Calculated properties

## FeBi2O6 (P42/mnm), Ti substituting for Bi, 1 in 8
GAM results
remark: doubtful: it includes the strain energy of another functional's geometry
ΔE_sub: -4.41 eV